DFT results

When CuAg2VTe4 (P-42m) is calculated with GGA-PBEsol, the B0 is 25 GPa.
We ran optPBE-vdW on MgCuIn (F-43m) and found that its B0 is 54 GPa.
When Rh2MgIn (P4/mmm) is calculated with GGA-PBEsol, the B0 is 149 GPa.
When ZrNb2Al (P4/mmm) is calculated with PET-OMAD-S (machine-learned potential), the B0 is 118 GPa.
When HfNbSi (Ima2) is calculated with PET-OMat-S (machine-learned potential), the B0 is 158 GPa.
We ran GGA-PBEsol on Sr3S2Se (P-3m1) and found that its B0 is 50 GPa.
We ran GGA-PBEsol on Zr2AgZn6 (P6/mmm) and found that its B0 is 108 GPa.
When Ta2TiSi3C6 (P3m1) is calculated with HISS, the B0 is 222 GPa.
When SrCaAuP (F-43m) is calculated with GGA-PBEsol, the B0 is 55 GPa.
We ran HSE on HgBe4S5 (I-4m2) and found that its B0 is 89 GPa.
We ran GFN1-xTB (tight binding) on InGa2Al2As5 (I-4m2) and found that its B0 is 61 GPa.
When YInO3 (R3c) is calculated with HSEsol, the B0 is 166 GPa.
When BaPtP2 (P2/m) is calculated with GGA-PBEsol, the B0 is 77 GPa.
When Al2GeSe (I-42d) is calculated with PET-OMAD-S (machine-learned potential), the B0 is 58 GPa.
We ran GGA-PBEsol on Hf3ZrCN3 (P3m1) and found that its B0 is 263 GPa.
When W3Mo3Rh2 (P-4m2) is calculated with PET-OMat-S (machine-learned potential), the B0 is 269 GPa.
We ran PET-OMat-S (machine-learned potential) on ZrCu2Si2 (I4/mmm) and found that its B0 is 142 GPa.
When SrMg2TeO6 (R-3) is calculated with GGA-PBEsol, the B0 is 126 GPa.
When Ti4AlGe (I422) is calculated with HSE, the B0 is 135 GPa.
We ran SevenNet-l3i5 (machine-learned potential) on NbV2 (Fd-3m) and found that its B0 is 197 GPa.
We ran PET-OMAD-S (machine-learned potential) on Cd5ZnS2Te4 (P3m1) and found that its B0 is 46 GPa.
When Hg2Br3I (Cm) is calculated with BEEF-vdW, the B0 is 4 GPa.
When Al4TeSeS2 (R3m) is calculated with HSE06+D3(BJ), the B0 is 37 GPa.
We ran PET-OMat-S (machine-learned potential) on Sc4InN5 (I4/m) and found that its B0 is 183 GPa.
We ran PET-OMAD-S (machine-learned potential) on LaZnGa (P4/nmm) and found that its B0 is 63 GPa.
When CaAl2Se4 (I-4) is calculated with PET-OMat-S (machine-learned potential), the B0 is 21 GPa.
We ran GGA-PBEsol on AgNi4Sn (F-43m) and found that its B0 is 169 GPa.
When Ga3Al2P3As2 (R3m) is calculated with PET-OMAD-S (machine-learned potential), the B0 is 74 GPa.
When YLu3Sb2S2 (Cm) is calculated with SevenNet-0 (machine-learned potential), the B0 is 76 GPa.
We ran PET-OMat-S (machine-learned potential) on Be2Ge2PAs3 (C2) and found that its B0 is 70 GPa.
When Zr2Cu4Si3Ge (Amm2) is calculated with MACE-MPA-0 (machine-learned potential), the B0 is 142 GPa.
When NbPtGa (F-43m) is calculated with PET-OMAD-S (machine-learned potential), the B0 is 165 GPa.